{"compound": "orthorhombic Ba2SiO4", "space_group": "Pnma", "method": "DD-RSH-CAM with spin-orbit coupling", "calculated excess of the smallest direct bandgap over the fundamental bandgap at the DD-RSH-CAM level [eV]": 0.00}
{"compound": "GeS", "space_group": "Cmc21", "method": "DD-RSH-CAM with spin-orbit coupling", "calculated excess of the smallest direct bandgap over the fundamental bandgap at the DD-RSH-CAM level [eV]": 0.58}
{"compound": "scheelite HfGeO4", "method": "DD-RSH-CAM with spin-orbit coupling", "calculated excess of the smallest direct bandgap over the fundamental bandgap at the DD-RSH-CAM level [eV]": 0.05}
{"compound": "trigonal Cs2TeO3", "space_group": "P-3", "method": "DD-RSH-CAM with spin-orbit coupling", "calculated excess of the smallest direct bandgap over the fundamental bandgap at the DD-RSH-CAM level [eV]": 0.13}
{"compound": "tetragonal scheelite BiVO4", "method": "DD-RSH-CAM with spin-orbit coupling", "calculated excess of the smallest direct bandgap over the fundamental bandgap at the DD-RSH-CAM level [eV]": 0.09}
{"compound": "rhombohedral Mg3Al3N5", "space_group": "R3m", "method": "DD-RSH-CAM", "calculated excess of the smallest direct bandgap over the fundamental bandgap at the DD-RSH-CAM level [eV]": 0.00}
{"compound": "NaIO3", "space_group": "Pnma", "method": "DD-RSH-CAM with spin-orbit coupling", "calculated excess of the smallest direct bandgap over the fundamental bandgap at the DD-RSH-CAM level [eV]": 0.23}
{"compound": "monoclinic Zn2HfTiN4", "space_group": "Pc", "method": "DD-RSH-CAM with spin-orbit coupling", "calculated excess of the smallest direct bandgap over the fundamental bandgap at the DD-RSH-CAM level [eV]": 0.09}
{"compound": "triclinic ThGe4S6", "space_group": "P-1", "method": "DD-RSH-CAM with spin-orbit coupling", "calculated excess of the smallest direct bandgap over the fundamental bandgap at the DD-RSH-CAM level [eV]": 0.08}
{"compound": "BiInO3", "space_group": "R3c", "method": "DD-RSH-CAM with spin-orbit coupling", "calculated excess of the smallest direct bandgap over the fundamental bandgap at the DD-RSH-CAM level [eV]": 0.15}
{"compound": "orthorhombic Be3TeSe2", "space_group": "Cmc21", "method": "DD-RSH-CAM with spin-orbit coupling", "calculated excess of the smallest direct bandgap over the fundamental bandgap at the DD-RSH-CAM level [eV]": 0.00}
{"compound": "cubic ordered In0.25Al0.75Sb", "space_group": "P-43m", "method": "DD-RSH-CAM with spin-orbit coupling", "calculated excess of the smallest direct bandgap over the fundamental bandgap at the DD-RSH-CAM level [eV]": 0.00}
{"compound": "trigonal Ga3AsSe2", "space_group": "P3m1", "method": "DD-RSH-CAM with spin-orbit coupling", "calculated excess of the smallest direct bandgap over the fundamental bandgap at the DD-RSH-CAM level [eV]": 0.00}
{"compound": "hexagonal ordered MgTe0.5Se0.5", "space_group": "P63/mmc", "method": "DD-RSH-CAM with spin-orbit coupling", "calculated excess of the smallest direct bandgap over the fundamental bandgap at the DD-RSH-CAM level [eV]": 0.72}
{"compound": "BiAsO3", "space_group": "P21", "method": "DD-RSH-CAM with spin-orbit coupling", "calculated excess of the smallest direct bandgap over the fundamental bandgap at the DD-RSH-CAM level [eV]": 0.05}
{"compound": "monoclinic KCuMgSiS4", "space_group": "Pc", "method": "DD-RSH-CAM with spin-orbit coupling", "calculated excess of the smallest direct bandgap over the fundamental bandgap at the DD-RSH-CAM level [eV]": 0.31}